{"formula": "Al₂Au", "sg": "Fm3̄m", "case": "freestanding [110]-oriented nanowire, 1.49 nm in diameter,, 41 atoms per repeat, as Al27Au14, 300 K, current along the wire", "xc": "PBEsol + non-self-consistent spin-orbit coupling on rescaled r2SCAN geometries", "remark": "not checked against measurements; partly reconstructed from the ideal cut", "ballistic-limit conductance (chemical potential shift Δμ = -0.2 eV) [G₀]": 9.41, "ballistic-limit conductance (chemical potential shift Δμ = -0.1 eV) [G₀]": 9.53, "ballistic-limit conductance (chemical potential shift Δμ = +0.1 eV) [G₀]": 10.9, "ballistic-limit conductance (chemical potential shift Δμ = +0.2 eV) [G₀]": 10.9}